Calculated properties

crystal	symmetry	case	theory	remark	result
monoclinic HfO2	P21/c	Si on Hf's site next to Sr on Hf's site, in its lowest form at each charge	HSE	not checked against measurements	lowest principal value of the elastic dipole (positive if it expands the crystal) (charge -2, Fermi level at the valence band top) 0.4 eV; middle principal value of the elastic dipole (positive if it expands the crystal) (charge -2, Fermi level at the valence band top) 18.7 eV; highest principal value of the elastic dipole (positive if it expands the crystal) (charge -2, Fermi level at the valence band top) 25.9 eV
unmodified NiAl (110) surface	-	ordered monolayer of the thiol C11H22S (R-SH → RS* + ½ H2, R = undec-10-enyl), molecules packed at 4.33 per nm², 1 to a cell	rev-vdW-DF2	-	number of gauche bonds in the tails 0 per cell; mean number of bonds to the surface 2 per molecule; bond length from the molecule's S to the surface's Ni 2.27 Å; bond length from the molecule's S to the surface's Al 2.36 Å
hydroxylated α-Al2O3(0001), with 15.3 bridging OH per nm²	-	O atom (in a molecule with no bond to the surface; bonded to C and Hf; accepting an H bond from O) of intact adsorbed Hf(MeCp)2Me(OMe), coverage 0.73 per nm²	r2SCAN+rVV10	-	bond length O-C 1.41 Å; bond length O-Hf 1.98 Å; hydrogen-bond length from H to its acceptor (accepted from O) 2.13 Å; height above the adsorbate-free surface's top heavy atom 3.0 Å
gaseous MnCp(C2H4)(CO)2⁺	-	doublet, cation of: dicarbonyl(cyclopentadienyl)(ethylene)manganese	ωB97X-D3(BJ)	-	zero-point energy 4.315 eV
gaseous WCp(CO)	-	name: carbonyl(cyclopentadienyl)tungsten	binary-encounter-Bethe (BEB) theory on G0W0 levels//ωB97X-D3(BJ)	not checked against measurements; a ground state's spin is unsure	electron-impact ionization rate coefficient (Maxwellian electrons, kT = 2 eV) 1.6e-15 m³/s; electron-impact ionization rate coefficient (Maxwellian electrons, kT = 3 eV) 8.5e-15 m³/s; electron-impact ionization rate coefficient (Maxwellian electrons, kT = 5 eV) 4e-14 m³/s; electron-impact ionization rate coefficient (Maxwellian electrons, kT = 10 eV) 1.7e-13 m³/s
Si on C's site near the interface of Al2O3 on 4H-SiC(0001)	-	0.5 Å into the 4H-SiC from interface 2, the C face, (000-1), of 4H-SiC against Al2O3, at a site bonded to 1 O + 3 Si	HSE	one site in one model; involves a charge that breaks a bond of the interface's own	net spin moment (charge state -1) 1 μB; length of the Si atom's shortest bond, to O (charge state -1) 1.611 Å; intrinsic atomic orbital (IAO) charge of the Si atom (charge state -1) 0.54 e; largest Hirshfeld spin of one atom, on Si (charge state -1) 0.25 μB
wet-etch step in which aqueous F⁻ breaks the Si-N bond of the SiCN cluster model SiF3-NHSi(CH3)3	-	3 additional explicit H₂O, etchant at 1 mol L⁻¹, associative reaction path	PBE0-D3(BJ)/SMD//B3LYP-D4	this method missed its lab check	Gibbs energy of the reactant complex relative to the separated reactants (25 °C) 24.4 kJ/mol; Gibbs energy of the first transition state relative to the separated reactants (Si-F forms, 25 °C) 27.4 kJ/mol; Gibbs energy of the first intermediate relative to the separated reactants (adduct, 25 °C) -11.2 kJ/mol; Gibbs energy of the second transition state relative to the separated reactants (Si-O forms, 25 °C) 32.0 kJ/mol; Gibbs energy of the second intermediate relative to the separated reactants (adduct, 25 °C) 30.5 kJ/mol; Gibbs energy of the third transition state relative to the separated reactants (2 H transfers, 25 °C) 32.4 kJ/mol
subsurface interstitial F under the Al/Ir-terminated IrAl(110) surface	-	the most weakly bound atom of an adsorbed layer of 5.9 F atoms/nm² (3 per cell), with the others left on the surface, most stable site 2.15 to 4.3 Å deep	rev-vdW-DF2	a whole plane shifted sideways, so it may depend on the slab's size; metastable, as a structure with a displaced host atom lies over 1 eV lower	largest displacement of a host atom (in the cell, from all its F atoms together) 0.79 Å; strain energy of the host lattice (in the cell, from all its F atoms together) 4.22 eV
SiMe3Cl adsorbed on GaN(0001), with H on three in four of the top Ga atoms	-	undissociated, 0.95 molecules/nm²	r2SCAN+rVV10	the slab has an unscreened polarization field; at best metastable, as a reacted form is lower in r2SCAN+rVV10; a bond of the surface opens	deformation energy of the surface 0.29 eV; deformation energy of the adsorbate 0.08 eV; interaction energy of the deformed adsorbate and surface -1.41 eV; nonlocal dispersion term of the adsorption energy -0.45 eV
pristine (0001) facet of hexagonal-phase La2O3	-	Cl atom (bonded to 3 La of the surface) of reacted SiMe3Cl (split into C3H9Si (on O) and Cl (on La)), surface concentration Γ = 0.83 nm⁻²	HSE06 ΔSCF on r2SCAN+rVV10 geometries	not checked against measurements; other products may be lower; a little less sure, as it converged slowly	core-level Cl 2p3/2 binding-energy shift (relative to Cl bonded to Si in gaseous SiMe3Cl) -2.93 eV
amorphous oxide with a metal composition of In:Ga:Zn = 4:1:1	-	In atom (bonded to 6 O; 3.71 Å from the defect) at an O vacancy holding one H (charge -1; as H on metal; the missing O was bonded to 2 In, 1 Ga and 1 Zn; nearest metals Zn at 2.0 Å, In at 2.2 Å, In at 2.3 Å, Ga at 2.5 Å and Ga at 3.3 Å)	LAK on r2SCAN geometries	such values missed their lab check, which had only other elements; a learned potential made the glass; it may ionize in a larger cell; metals trap two of the electrons, and in HSE06 such forms are almost never as stable as charge +1	quadrupole coupling C_Q of ¹¹⁵In 164 MHz
Ge(100)-(2×1), with one H on each dimer atom	-	O atom (in HO3Ru; bonded to H and Ru, and to Ge of the surface) of reacted RuO4 (split into GeHO3Ru (with GeH from the slab, on Ge) and O (on Ge)), coverage 0.78 per nm²	PBEsol ΔSCF on r2SCAN+rVV10 geometries	its lab check passed, but had no case like this; other products may be lower; less sure, as electrons probably drifted into a level that the hole pulls down	core-level O 1s binding energy (from the vacuum level of the adsorbate-free surface, calibrated to one measured line) 536.00 eV
α-quartz SiO2	P3221	substitutional sulfur on the oxygen site adjacent to substitutional phosphorus on the silicon site (S_O–P_Si), charge 0, spin 1/2, about C1 symmetry, nucleus: P with 3 O at 1.59 to 1.63 Å and 1 S at 2.23 Å, part of the defect and with the most spin	r2SCAN on HSE06 geometries	this charge is never the stable one; the isotropic part lacks core polarization	isotropic ³¹P hyperfine coupling a 2775 MHz; axial ³¹P hyperfine coupling b (A∥ = a + 2b) 111 MHz
HfSiO4	I41/amd	Ti on Hf's site next to interstitial H, charge 0, spin 1/2, about C1 symmetry, nucleus: O with 1 H at 0.98 Å, 1 Si at 1.69 Å, 1 Ti at 2.28 Å and 1 Hf at 2.44 Å, 2.28 Å from the atom with the most spin	r2SCAN on HSE06 geometries	in a test radical the isotropic part was over 25% off the all-electron value	isotropic ¹⁷O hyperfine coupling a 1.27 MHz; axial ¹⁷O hyperfine coupling b (A∥ = a + 2b) -0.60 MHz
AuAl2	Fm-3m	free-standing 0.85 nm thick (110) film, 4 atomic layers	PBEsol on rescaled r2SCAN geometries	not checked against measurements	excess energy over the bulk crystal (0 K) 0.360 eV/atom; excess energy per nominal surface area (0 K) 1.36 J/m²
EtCpH adsorbed on Al-terminated Ni2Al3(10-11)	-	EtCpH: 1-ethylcyclopentadiene	RPBE//rev-vdW-DF2	the same calculation in rev-vdW-DF2 missed its lab check	adsorption energy (negative if bound) -0.74 eV; formation energy (against CH4(g) and H2(g)) 7.21 eV
Mo(110) (clean)	-	band of the antisymmetric N-H stretch of NH2 bonded to two Mo (2 modes per cell) at the reacting site after the step N2H4 → NH2* + NH2* (N2H4 dissociates at its N-N bond), 1.1 nm² surface cell	rev-vdW-DF2	not checked against measurements; the product may have lower forms	infrared intensity (per cell, field normal to the surface) 0.9 km/mol
single W atom adsorbed on Ta(110) at a biaxial strain of −3%	-	-	transition-state theory on r2SCAN+rVV10	not checked against measurements	rate per path of hopping in the easiest direction (25 °C) 1.0 s⁻¹; rate per path of hopping in the easiest direction (100 °C) 310 s⁻¹; rate per path of hopping in the easiest direction (250 °C) 200000 s⁻¹; rate per path of hopping in the easiest direction (400 °C) 7.4e+06 s⁻¹
amorphous In-Ga-Zn oxide (In:Ga:Zn = 2:1:2)	-	O atom (bonded to 3 In and 1 Ga; 2.81 Å from the defect) at an O vacancy holding one H (charge -1; as H on metal; the missing O was bonded to 2 In and 1 Ga; nearest metals Ga at 1.6 Å, In at 1.6 Å, In at 2.8 Å, Ga at 3.2 Å and Zn at 3.5 Å)	LAK on r2SCAN geometries	such values missed their lab check; a learned potential made the glass; it may ionize in a larger cell; metals trap two of the electrons, and in HSE06 such forms are almost never as stable as charge +1	quadrupole coupling C_Q of ¹⁷O 1.64 MHz
single Sb atom adsorbed at the B step edge (triangular microfacet) of Rh(111)	-	-	transition-state theory on RPBE with PBEsol's prefactor	the same calculation in r2SCAN+rVV10 missed its lab check on barriers	rate per path of hopping along the step's foot (25 °C) 950 s⁻¹; rate per path of hopping along the step's foot (100 °C) 69000 s⁻¹; rate per path of hopping along the step's foot (250 °C) 9.1e+06 s⁻¹; rate per path of hopping along the step's foot (400 °C) 1.4e+08 s⁻¹
Si(111) with a full OH monolayer on the surface Si atoms, after 5.2 nm⁻² of the OH have been replaced by F	-	removal of one surface atom as SiF2(g), 1.15 nm² supercell	rev-vdW-DF2//r2SCAN+rVV10	not checked against measurements; an upper bound	removal energy (at the easiest site found, with any ligands taken from the surface) 4.56 eV
amorphous Ga-Zn oxide (Ga:Zn = 5:1)	-	O atom (bonded to 2 Ga and 1 Zn; 3.92 Å from the defect) at an O vacancy with one H 2.2 Å away (charge -1; as H on metal; the missing O was bonded to 2 Ga and 1 Zn; the metals nearest to the vacant site are Ga at 1.4 Å, Ga at 1.6 Å, Zn at 2.4 Å, Ga at 2.7 Å and Zn at 3.1 Å)	LAK on r2SCAN geometries	such values missed their lab check; a learned potential made the glass; metals trap two of the electrons	quadrupole coupling C_Q of ¹⁷O 5.47 MHz
initially bare ZrN(100), after adsorbing 2.4 H per nm²	-	0.84 nm² cell	RPBE//r2SCAN+rVV10	-	work function 3.84 eV; change in work function from the unmodified surface 1.71 eV
diamond (C)	-	hydrogen interstitial defect adjacent to sulfur on a lattice site (H_i–S_C), charge 0, spin 1/2, about Cs symmetry, nucleus: S with 1 H at 1.28 Å and 4 C at 1.71 to 1.78 Å, part of the defect and with the most spin	DD-PBE0 on HSE06 geometries	-	quadrupole coupling eQVzz/h of ³³S -9.30 MHz; net spin on the atom (in its Voronoi cell) 0.306 electrons
clean InAs(110) slab	-	C atom (in C2H5; bonded to 3 H and C) of the adsorbed product of the step ZnEt2 → ZnEt* + Et*, surface concentration Γ = 0.64 nm⁻²	r2SCAN on r2SCAN+rVV10 geometries	the product may have lower forms	Bader charge of C (ground state) 0.04 e; Bader charge of C (with the core hole, counting its charge) -1.08 e; adsorbate's gain of Bader electrons with the core hole (which overstates the charge transfer) 0.24
pristine (110) facet of rutile-type TiO2	-	surface O atom (bonded to 2 Ti, and to Zn of the adsorbate; level with the adsorbate-free surface's top heavy atom; one of 2 alike) beside the adsorbed product of the step ZnEt2 → ZnEt* + Et*, surface concentration Γ = 0.87 nm⁻²	r2SCAN on r2SCAN+rVV10 geometries	the product may have lower forms	Bader charge of O (ground state) -1.13 e; Bader charge of O (with the core hole, counting its charge) -0.74 e; range of the initial-state O 1s shifts over the like atoms (highest less lowest) 0.12 eV
ordered Hf0.5Zr0.5O2	Pc	oxygen vacancy adjacent to substitutional yttrium on the hafnium site (V_O–Y_Hf), polar orthorhombic phase, Hf and Zr in alternate (001) planes, charge 0, spin 1/2, on the O site with 2 Hf and 1 Zr at a mean 2.11 Å, about C1 symmetry, nucleus: Zr with 6 O at 2.03 to 2.22 Å, with the most spin	HSE	the isotropic part is numerically unsure by about 3 MHz; the isotropic part lacks core polarization	isotropic ⁹¹Zr hyperfine coupling a -81.0 MHz
O vacancy with added N near the amorphous La2O3/amorphous SiO2 interface	-	within non-crystalline La2O3, 0.5 Å from interface no. 1	TASK	one site in one model; a metastable level in HSE06; the same calculation in HSE06 missed its lab check	transition level above valence band of amorphous La2O3 (+1/0) 1.68 eV; transition level above valence band of amorphous La2O3 (0/-1) 1.11 eV
AlSb (F-43m) with Si replacing 3.12% of the Sb atoms (5.4×10²⁰ cm⁻³)	-	periodic dopant array, charge state q = 0, cell fixed to the undoped r2SCAN+rVV10 lattice, no SOC	LAK on r2SCAN geometries	not checked against measurements	Fermi level below the valence band edge 0.177 eV; Fermi level below the conduction band edge 1.798 eV
B1 MgO	-	substitutional bismuth on the magnesium site (Bi_Mg), defects of charge +3 at 1 × 10²⁰ cm⁻³, no scattering by free electrons or holes	r2SCAN + T-matrix and Boltzmann transport	this method missed its lab check on dopants that give free carriers; the defect's scattering is probably a little low	lattice thermal conductivity at 200 K 42.2 W/(m K); lattice thermal conductivity at 400 K 25.9 W/(m K); lattice thermal conductivity at 600 K 18.2 W/(m K)
intermediate of the gas-phase silylation Ir(cod)Cp + SiH4 → Ir(SiH3)(cod) + CpH	-	singlet, whose only reacting bonds are the old Ir-C and the new Ir-Si; cod: 1,5-cyclooctadiene	ωB97X-D3(BJ)	-	Ir-C distance (bond that the reaction breaks) 2.18 Å; Ir-C Mayer bond order (bond that the reaction breaks) 1.11; H-Si distance (bond that the reaction breaks) 2.38 Å; H-Si Mayer bond order (bond that the reaction breaks) 0.12; Ir-Si distance (bond that the reaction forms) 2.32 Å; Ir-Si Mayer bond order (bond that the reaction forms) 1.03
SiBrCl adsorbed on the Si-terminated Mo5Si3(110) surface	-	-	r2SCAN+rVV10//rev-vdW-DF2	the same calculation in rev-vdW-DF2 missed its lab check	formation energy (against HCl(g), SiH4(g), HBr(g) and H2(g)) -2.85 eV